DFT results

compound & space group & case & theory & result \\
\hline
YScInN$_{3}$ & - & (010)-oriented film, slab thickness of about 7 Å, indexed in the ordered cell, Y atoms nearest the surface replaced with Lu & HSE06 & VBM depth below vacuum 4.63 eV \\
(100) Ga$_{3}$As$_{2}$Sb surface & C2, No. 5 & slab thickness = 18.5 Å & PBEsol & E$_{vac}$ − E$_{CBM}$ 4.16 eV \\